First-principles data

- Cu2BaP4 (#70): r2SCAN meta-GGA heat of formation -0.6 eV/atom